Simulation summary

At the ωB97M-V//r2SCAN+rVV10 level, the reaction SiH4(g) + NH2* → NH(SiH3)* + H2(g) (exchange with a surface group; the two bonds swap partners) at a surface Al atom on otherwise bare AlN(10-10) (N-H at a neighbouring site, 1.23 nm² periodic surface cell) (remark: not checked against measurements) shows an E_ads before reaction (negative = bound) of -0.61 eV.
At the r2SCAN+rVV10 level, a top Si atom (originally bonded to 4 O) carrying 2 hfac (the surface has 2 H on its O atoms) on amorphous SiO2 at a free-OH density of 1.4 nm⁻² (cell area 1.45 nm²) (remark: a state may be metastable; another Si also takes a fifth neighbour, which the equation doesn't show; crowded by its periodic images; one patch of a glass that a learned potential made; the site is in a strained three-membered ring; the surface is metastable, as it has a lower form) shows an outward shift of the Si atom of 1.81 Å and a number of remaining Si–surface bonds of 1.